{"formula": "intermetallic Ca2YZn3", "sg": "P4/mmm", "xc": "PBEsol", "formation energy [eV/atom]": -0.26}
{"formula": "intermetallic Rh2CuAl9", "sg": "P-3m1", "xc": "HSE06", "formation energy [eV/atom]": -0.39}
{"formula": "Al3NPAs", "sg": "Imm2", "xc": "PET-OMat-S (machine-learned potential)", "formation energy [eV/atom]": -0.59}
{"formula": "molybdenum tin antimonide Mo2Sn3Sb", "sg": "Fmm2", "xc": "LDA", "formation energy [eV/atom]": -0.01}
{"formula": "intermetallic Nb3Zn2In", "sg": "P4/mmm", "xc": "HSE06", "formation energy [eV/atom]": -0.09}
{"formula": "VRh", "sg": "P4/mmm", "xc": "MACE-MPA-0 (machine-learned potential)", "formation energy [eV/atom]": -0.37}
{"formula": "Pt2AgGa", "sg": "P4/mmm", "xc": "WC", "formation energy [eV/atom]": -0.40}
{"formula": "MgPbSn2S3Se", "sg": "Pm", "xc": "PBEsol", "formation energy [eV/atom]": -0.66}
{"formula": "TaPdZn2", "sg": "P4/mmm", "xc": "PBEsol", "formation energy [eV/atom]": -0.24}
{"formula": "tungsten telluride W3Te4", "sg": "P63/m", "xc": "r²SCAN", "formation energy [eV/atom]": 0.27}
{"formula": "zirconium molybdenum phosphide ZrMoP", "sg": "P-62m", "xc": "MACE-MPA-0 (machine-learned potential)", "formation energy [eV/atom]": -1.00}
{"formula": "WTaS3Se", "sg": "P3m1", "xc": "rVV10", "formation energy [eV/atom]": -0.77}
{"formula": "Pt3Cu2", "sg": "P-3m1", "xc": "r²SCAN", "formation energy [eV/atom]": -0.14}
{"formula": "intermetallic TiIrCdAl", "sg": "F-43m", "xc": "PET-OMat-S (machine-learned potential)", "formation energy [eV/atom]": -0.43}
{"formula": "Zn4S3Se", "sg": "Pmm2", "xc": "mBEEF", "remark": "doubtful: it includes the strain energy of another functional's geometry", "formation energy [eV/atom]": -0.85}
{"formula": "zirconium nickel silicide ZrNi2Si2", "sg": "I4/mmm", "xc": "LDA", "formation energy [eV/atom]": -0.92}